First-principles data

1. an O vacancy with added N near the interface of amorphous HfO2 on amorphous Al2O3, 0.1 Å into the amorphous Al2O3 from interface 1: HSE (remark: one site in one model) net spin moment, q = -1 0.00 Bohr magnetons, nearest-neighbour distance of the N atom (N–Al), q = -1 1.875 Å, intrinsic atomic orbital (IAO) partial charge of N in charge state -1 -1.04 e
2. Si vacancy near the Si2N2O/Si(001) interface, site with 4 bonded Si neighbours, 5.2 Å into Si from interface 1: HSE (remark: one site in one model) net spin moment, q = +1 1 Bohr magnetons, d(Si–Si), shortest across the vacancy in the +1 charge state 2.72 Å, max. Hirshfeld spin per atom (Si, q = +1) 0.42 Bohr magnetons